orthorhombic Ba2Ac2GeSe2S (space group Pmma) by r2SCAN+rVV10 => ΔEf -2.0 eV atom⁻¹
tetragonal K2AuTaO4 (space group P4/mmm) by r2SCAN => ΔEf -2.2 eV atom⁻¹
HgWSe2 (space group P-6m2), neutral Se vacancy by r2SCAN+rVV10 => change in total cell magnetization due to one vacancy 0.00 μB
tetragonal Lu2UTiO8 (space group I-4) by HSE06 => ΔEf -3.4 eV atom⁻¹